W2V2BC3 (Cm, No. 8) was studied in rMS-RPBEl (remark: doubtful: it includes the strain energy of another functional's geometry), where its excess enthalpy over a mechanical mixture of Amm2 VWB2 and Amm2 VWC2 equals 328.6 meV atom⁻¹.
W2V2B3C (Cm, No. 8) was studied in LDA (remark: doubtful: it includes the strain energy of another functional's geometry), where its excess enthalpy over a mechanical mixture of Amm2 VWB2 and Amm2 VWC2 equals 110.1 meV atom⁻¹.